First-principles data

We ran DFT-PBEsol on Be₂ZnN₂ in R3̄m, rhombohedral and found that its formation energy is -0.65 eV per atom.

We ran r2SCAN+U on perovskite CrTlO₃ and found that its magnetic moment is 0.00 μB per atom.

Experiment gives Pt2U (phase not stated) a band gap of 0 eV (a metal, no gap). When Pt₂U in I4/mmm, tetragonal is calculated with DFT-r2SCAN, the calculated band gap is 0.00 eV.

When BeTa₃B₈ in Fmm2, orthorhombic is calculated with DFT-r2SCAN, the magnetic moment is 0.00 μB per atom.

We ran DFT-r2SCAN on Ni₉Mn₈Li₁₀Ge₉ in Imm2, orthorhombic and found that its formation energy is -0.35 eV per atom.

When BeRbPO₄ in Pna2₁, orthorhombic is calculated with DFT-r2SCAN, the formation energy is -2.70 eV per atom.

When Cu₂YLaTe₄ in P3̄m1, trigonal is calculated with HSEsol, the formation energy is -1.14 eV per atom.

When KYS₂O₈ in C2, monoclinic is calculated with r2SCAN, of the electrons alone, at long wavelengths, the refractive index is 1.585 and the birefringence is 0.049.

When Rb3As in P63/mmc is calculated with r2SCAN+rVV10, the volume is 41.7 Å³ per atom.

When SbCl5·H2O in P1 is calculated with r2SCAN+D4, the formation energy is -0.85 eV per atom.

We ran DFT-HSE06 on LiNaB₂O₄ in I4̄, tetragonal and found that its calculated least direct gap is 9.21 eV.

When MgGeP2 (sphalerite, F-43m) is measured, the band gap is 2.0 eV. We ran DFT-HSE06 on MgGeP₂ in P4̄m2, tetragonal and found that its calculated band gap is 1.03 eV.

We ran DFT-r2SCAN on Li2HfP2 in P-3m1 and found that its density is 5.04 g/cm³, its energy above competing phases is -51 meV/atom, its cohesive energy is 4.33 eV/atom and its states at Fermi level is 0.024 per eV per atom.

When rock salt LiF is calculated with DFT-PBEsol, the rise of pressure for each kelvin at fixed volume and 300 K by PBEsol is 7.45 MPa/K.

When Cu₂La₂O₅ in P2/c, monoclinic is calculated with a study of an altermagnet's splitting in HSE06 (with r2SCAN's k-mesh correction), the mean altermagnetic splitting in HSE06 is 0.113 eV.

When FeLi₂N₂ in Ibam, orthorhombic is calculated with DFT-r2SCAN, the bulk modulus is 84 GPa.